wz-AlN with Zr and compensating vacancies on 6.25% and 2.08% of the cation lattice sites, respectively, (0001) film, biaxial strain ε = -1%, one quasi-random cation arrangement in an Al44Zr3N48 cell; LDA (remark: not checked against measurements); a lattice parameter 3.102 Å; lattice constant c 4.956 Å
rocksalt-structured AlN with 25% of its cation sites taken by Ca and 25% by Ti, no applied stress, one SQS realization with cell contents Al24Ca12Ti12N48; r2SCAN+rVV10 (remark: not checked against measurements); a lattice parameter 4.334 Å